Computed values

C on Al's site next to F on O's site in alpha-Al2O3 [R-3c] (charge +3, spin 1/2, about C1 symmetry, nucleus: C with 3 O at 1.29 to 1.30 Å, part of the defect, 2.85 Å from the atom with the most spin) was studied in PBEsol on HSE06 geometries, where its carbon-13 contact hyperfine coupling equals -0.28 MHz, its ¹³C anisotropic hyperfine parameter b (A∥ = a + 2b) equals 0.60 MHz and its spin density integrated over the atom's Voronoi cell equals 0.000 electrons.

Within HISS + one-dimensional multiphonon theory with HSE06 coupling, platinum replacing titanium in tetragonal strontium titanium trioxide [I4/mcm] (total spin moment of 0 μB in the 0 charge state and 1 μB in the -1 charge state) (remark: depends on the cell's size; may include a distortion of the host itself; such values missed their lab check badly, and real capture can be far faster) is found to have a σ_n (direct multiphonon, 300 K, q = 0) of 1.5e-19 cm².

The band of the C-H stretch of CH3 bonded to N (the lower in wavenumber of 2 such; 2 modes per cell) at the reacting site before the step NMe2* + H* → HNMe2 (earlier: HNMe2 dissociates at a bond to H) on clean Mo(110) surface (1.1 nm² per periodic cell) was studied in r2SCAN+rVV10 (remark: such values missed their lab check in r2SCAN+rVV10), where its intensity-weighted centroid of the harmonic frequencies equals 2870 cm⁻¹, its anharmonic wavenumber estimated from a Morse potential equals 2718 cm⁻¹ and its harmonic band position after H → D exchange equals 2075 cm⁻¹.

Within r2SCAN + T-matrix, a magnesium interstitial in germanium (charge state +2) (remark: not checked against measurements) is found to have a lowest-lying phonon scattering resonance frequency, phase-shift derived, sharp or broad of 3.8 THz.

Within DFT (PBEsol), the band of the rock of CH3 bonded to In (the lower in wavenumber of 2 such; 2 modes per cell) at the reacting site after the step Hf-O-H* + InMe3 → Hf-O-InMe2* + CH4 (earlier: HfCl4 binds at O-H and loses Cl as HCl, then H2O replaces the grafted group's Cl with OH, releasing HCl (three times)) on (101)-oriented alpha-cristobalite SiO2 with 4.9 Q3 Si-OH surface sites per nm² (1.6 nm² per periodic cell) (remark: such values missed their lab check in r2SCAN+rVV10; noisy force constants; the product may have lower forms; less sure, as it couples to atoms that were held) is found to have an intensity-weighted centroid of the harmonic frequencies of 677 cm⁻¹.

orthorhombic Pca2_1 HfO2 with Al and Y on 3.12% and 3.12% of the cation sites and compensating V_O on 1.56% of the O sites (σ = 0, single SQS configuration, Hf30AlYO63) was studied in DFT-LDA (remark: not checked against measurements), where its isotropic aggregate bulk modulus, (K_V + K_R)/2 equals 222 GPa and its Hill shear modulus, G_H equals 109 GPa.

one N atom on free-standing graphene with a divacancy rebuilt as three pentagons and three heptagons was studied in RPBE-D3(0) on r2SCAN+rVV10 geometries (remark: r2SCAN+rVV10 missed the one such barrier measured; bonds of the sheet break open; only between two bound sites, not for getting free; leaving the opening costs more; partly strain, at r2SCAN+rVV10's lattice constant), where its E_a for sheet penetration from the landing site equals 0.40 eV.

Within r2SCAN+rVV10 on r2SCAN geometries, one impact of a neutral 25 eV Ar atom on reconstructed bare β-Si3N4(0001) (normal incidence, aimed 0.1 Å from the highest atom (N), path passing 0.10 Å from N at the top and 1.47 Å from Si 0.6 Å below the top, slab at 0 K, at peak force on the projectile) (remark: not checked against measurements; one trajectory, not a mean) is found to have a potential energy change ΔE_pot from the resting slab and far-off projectile of 9.75 eV.

An H atom (of a hydroxyl; nearest O at 0.992 and 1.71 Å; its O has In at 2.17 Å (which has 6 O), In at 2.19 Å (6 O), In at 2.34 Å (5 O)) at interstitial H (charge -1; as a hydroxyl; nearest metals In at 2.5 Å, In at 2.6 Å, Ga at 2.6 Å, In at 2.6 Å and In at 2.8 Å) in amorphous InGaZnO_x (In/Ga/Zn molar ratio 3/2/1) was studied in LAK on r2SCAN geometries (remark: such values missed their lab check, which had only other elements; a learned potential made the glass; it may ionize in a larger cell; metals trap two of the electrons, and in HSE06 such forms are almost never as stable as charge +1), where its ²H C_Q equals 0.205 MHz and its electric-field-gradient (EFG) asymmetry η equals 0.06.

Within r2SCAN+rVV10, one H2O molecule in glassy GeSe (closest guest–host pair H···Se at 2.00 Å, in one cell's bottleneck centred 2.07 Å from the nearest atom of the glass without the guest) (remark: not checked against measurements; a learned potential made the glass; bonds of the glass change; what the saddle joins is unconfirmed; the barrier is only a lower bound for its path; a lower path may be missing) is found to have an E_TS − E_gas for permeation (TS: highest point of the easiest path through the glass, gas: free-gas reference state) of 0.92 eV, a diffusion barrier (highest point on the lowest-barrier path through the glass, relative to the lowest-energy site) of 1.41 eV and a permeation-barrier zero-point correction ΔE_ZPE of 0.05 eV.

A C atom (bonded to 3 H and Al; one of 2 alike) of gaseous chlorodimethylaluminium (AlMe2Cl) (isolated-molecule calculation) was studied in all-electron r2SCAN ΔSCF on r2SCAN+rVV10 geometries (remark: its lab check passed, but lacked some of these elements), where its ΔBE(C 1s) vs. gas-phase CH4 (reference C bonded to 4 H) equals -0.94 eV.

The reaction Si-O + CH3OH → Si-OCH3 + H-O of one molecule with one Si-O bond in amorphous carbon-doped silicon oxide (SiCOH) with a methyl/Si molar ratio of one third (represented by Si30C10O55H30) (one scissile bond of 1.63 Å selected for a low-lying transition state, with 4 O around the target Si and 2 Si around the leaving O, whose other bond is at 126° to it) was studied in r2SCAN+rVV10 (remark: not checked against measurements; the glass is a bond-switching model), where its E(pre-reaction complex) − E(empty glass) − E(free molecule) equals -0.59 eV.

Within r2SCAN meta-GGA, an O atom (bonded to 4 Zn; 2.65 Å from the defect) at interstitial H (charge +1; as a hydroxyl; nearest metals Zn at 2.4 Å, Zn at 2.5 Å, Zn at 2.5 Å, Zn at 2.6 Å and Zn at 2.8 Å) in amorphous gallium zinc oxide with an atomic Ga:Zn ratio of 1:5 (remark: not checked against measurements; a learned potential made the glass; includes a lasting rearrangement of the glass; without the cell's charged background, about 0.2 eV higher per unit of positive charge; with the core hole its sign may differ) is found to have an initial-state O 1s core-level binding energy shift relative to the O average in the defect-free film of 0.11 eV and an O 1s binding energy shift without final-state effects, relative to the same atom in the absence of the defect of 0.25 eV.

Within r2SCAN meta-GGA, tetragonal titanium monoaluminide [P4/mmm] (L1₀, compressive loading along [001], remaining stress components relaxed to zero) is found to have an effective elastic modulus of the slowest sound wave at a compressive strain of 8% of 31.5 GPa and an effective elastic modulus of the slowest sound wave at a compressive strain of 10% of 25.7 GPa.

the reaction CH3C(O)CHC(CH2)O* + O* → CH2C(O)CHC(CH2)O* + OH* on Rh(100) was studied in harmonic transition-state theory on r2SCAN+rVV10//rev-vdW-DF2 (remark: the same calculation in rev-vdW-DF2 missed its lab check on barriers; a lower path, on which other bonds change too, may exist), where its log10 of the forward rate coefficient in s⁻¹ per surface site at 200 °C, for unit coverages of the reactants equals 3.1, its log10 of the forward rate coefficient in s⁻¹ per surface site at 300 °C, for unit coverages of the reactants equals 4.8, its log10 of the forward rate coefficient in s⁻¹ per surface site at 400 °C, for unit coverages of the reactants equals 6.0 and its log10 of the backward rate constant in site⁻¹ s⁻¹ at 300 °C and unit coverages equals 0.6.

The band of the O-H stretch of hydrogen-bonded OH bonded to Hf and Si (one mode per cell) at the reacting site after the step O-H* + HfCl4 → O-HfCl3* + HCl on 4H-SiC(0001) with 1 ML of OH atop the surface Si atoms (1.0 nm² per periodic cell) was studied in rev-vdW-DF2 (remark: an idealized termination; the product may have lower forms), where its mean bond distance of the stretching bonds equals 0.992 Å.